Simulation summary

Task: estimate the r2SCAN+U+rVV10 result for CrC₃O₆ in C2/c.
Answer: cell volume per atom 13.2 Å³ per atom

Task: estimate the r2SCAN result for RuRh₂PtAl₄ in P4/mmm.
Answer: cell volume per atom 13.4 Å³ per atom